First-principles data

crystal; space group; system; functional; result; observed
Cd2SeTe; P3m1; -; WC; mean atomic volume 31.3 Å³/atom; -
PtZrTaNbS₈; P2/m, No. 10; -; PBE+D3(BJ); ΔHf -1.01 eV per atom; -
ZrTiSi2; Pmc21; -; r²SCAN; "cell parameter a 3.717 Å; lattice parameter b 5.170 Å; unit-cell edge length c 6.796 Å; ρ 4.966 g cm⁻³; average distance from each atom to its closest neighbor 2.539 Å; shortest Ti–neighbor distance in the first coordination shell 2.661 Å"; -
anatase TiO₂; I4₁/amd, No. 141; (001) plane strained biaxially by +2.4%; GGA-PBE; "cell parameter a 3.894 Å; unit-cell edge length c 9.405 Å; ρ 3.720 g cm⁻³; average distance from each atom to its closest neighbor 1.978 Å; shortest Ti–neighbor distance in the first coordination shell 1.978 Å; longest Ti–X distance (X = first-shell neighbor) 1.982 Å"; unstrained TiO2 (anatase, I41/amd): a = 3.784, c = 9.507 Å, density 3895 kg/m³ (theoretical (X-ray) density)